HSE06 gives H on C's site in 4H-SiC (P63mc) (4H polytype, quasi-cubic (k) C site, charge -1, H relaxed off the site) (remark: from a small supercell, whose images affect the defect strongly; rough, as an atom is too loosely held to be harmonic) an on-site IFC of H (softest axis) of 2.4 eV/Å², an on-site force constant of H along the intermediate principal axis of 2.6 eV/Å² and a largest eigenvalue of the on-site force-constant matrix of H of 13.3 eV/Å². LDA on r2SCAN+rVV10 geometries gives a t-Hf$_{0.5}$Zr$_{0.5}$O$_2$ (100) slab in vacuum (P42/nmc, 8 cation layers) (hkl for a 3.6 × 3.6 × 5.2 Å cell, Hf/Zr planes alternating, 1 × (O → 2 F) per face per 37 Å²) (remark: not checked against measurements; the bare film is only metastable; it may have no barrier to the lower form; only metastable) an E$_{sub}$ per substitution of 2 F for one O on the pristine slab, using HF and producing H$_2$O (negative when energetically favoured) of -3.288 eV.